DFT (PBEsol) run on α-cristobalite SiO2(101) with 4.9 single silanols per nm², band of the antisymmetric Mo-Cl stretch of Cl bonded to Mo (one mode per cell) at the reacting site after the step O-MoCl4* + AlEt3 → O-MoEtCl3* + AlEt2Cl (earlier: MoCl5 binds at O-H and loses Cl as HCl), 1.6 nm² cell (remark: not checked against measurements; another conformer than in r2SCAN+rVV10; the product may have lower forms; less sure, as it couples to atoms that were held) finished: infrared intensity (per cell, field normal to the surface) = 0.0 km/mol